First-principles data

r2SCAN+rVV10 gives CsUVO6 (space group P21/c, No. 14) a modulus of rigidity (G) of 24 GPa and a Young's modulus (Y) of 60 GPa.
DFT (r2SCAN) gives a neutral O vacancy in Sr2ScIrO6 (space group C2/m) (O-rich) a formation enthalpy of 3.80 eV.
a calculation of effective masses (r2SCAN on HSE06's structure, without spin-orbit coupling) gives Ba2Ga6O11 (space group Pnnm, No. 58) an abs(Ec↑ − Ec↓) of 0.00 eV, a splitting between the lowest and next conduction bands at the conduction band minimum of 0.65 eV, a smallest separation ΔE_min to the next band for near-edge hole states of 0.00 eV, a lowest hole effective mass in any crystal direction of 6.09 m0, an energy separation between the VBM and the opposite-spin valence band edge of 0.00 eV and an energy separation to the next band at the valence band maximum of 0.00 eV.
DFT (r2SCAN) gives SrAg3As2 (space group C2/m, No. 12) a ρ_calc of 7.22 g/cm^3, an energy relative to competing phases of 29 meV per atom, a cohesive energy per atom of 3.14 eV/atom and a DOS at the Fermi level of 0.22 per eV per atom.
DFT (r2SCAN) gives Ca3FeRhO6 (space group R-3c, No. 167) a heat of formation of -2.38 eV/atom.
DFT (r2SCAN) predicts that the (101) facet of Hf2N (space group Pnnm, No. 58) has an electron work function of 3.17 eV.
hybrid DFT (HSE06) predicts that CdCN2 (space group I-42d) has a computed smallest direct gap of 4.08 eV and a computed electronic band gap Eg with SOC included of 3.77 eV.
DFT (r2SCAN) gives the (10-13) facet of ScTa4C4 (space group P-3m1, No. 164) a surface formation energy of 2.01 J/m².